DFT results

Hf2Ta3VC6 (space group C2/m), neutral C vacancy (next to 3 Hf and 3 Ta), 36-atom cell / DFT-r2SCAN / mean outward displacement of first-shell atoms from the defect site: 0.077 angstrom / largest atomic shift in the host crystal: 0.125 angstrom
Hf₅Se₆Te₄, Te-site Sb (Sb(Te)) (site 3 of 4) in a sheet, 1 in 8 / DFT-PBEsol / lattice parameter a: 3.748 angstrom / b-axis lattice constant: 16.47 angstrom / geometric thickness (center to center of the outermost atoms): 3.844 angstrom / mean dopant–neighbour distance over the 3 closest atoms: 2.859 angstrom / change in the in-plane area per atom: -0.190 %
CuRh₈ (space group I4/mmm, No. 139), (110) slab, 22.6 Å film / r2SCAN+SOC / electronic DOS in a window of about ±0.2 eV centered on the Fermi energy: 1.643 states/eV per atom
pyrophyllite dehydroxylate (Al₂Si₄O₁₁), isolated sheet, 1 layer / vdW-DF-C09 / conduction band minimum below the vacuum level: 2.24 eV